Computed values

compound & symmetry & case & method & remark & result \\
\hline
FeMn3Pt4 & #139 & - & PBEsol & not the ground state; without LO-TO splitting & top zone-centre optical mode 266 1/cm \\
TiGeO4 & #141 & at the lattice parameters of ZrGeO4 & DD-r2SCANH & - & theoretical electronic band gap 4.01 eV \\
GaPd6Zr & #38 & +1% isotropic strain within the (001) plane & r²SCAN & - & longest Pd–neighbour distance in the first coordination sphere 2.869 Å; lattice strain perpendicular to the (001) planes -0.886 % \\
CoCuMo & #11 & - & PBEsol & - & average nearest-neighbor distance at the 12-coordinate Cu site 2.579 Å \\
Bi2La8Te4SeS & #12 & - & PBEsol & - & volume per atom 31.6 Å3/atom \\
Pd5Ti3 & #123 & - & BEEF-vdW & - & volume per atom 15.9 Å3/atom \\
rock-salt yttrium mononitride & - & -1.5% isotropic strain within the (111) plane & revTPSS & - & strain energy 8.192 meV/atom; average in-plane stress (tensile positive) -5.847 GPa \\
Cu2Pd8Fe & #12 & -2% isotropic strain within the (001) plane & r²SCAN & - & volume per atom 13.9 Å3/atom \\